Simulation summary

Ag5SF4 (I4/m), (100) surface, 7.8 Å film / DFT (r2SCAN) / work function Φ: 5.76 eV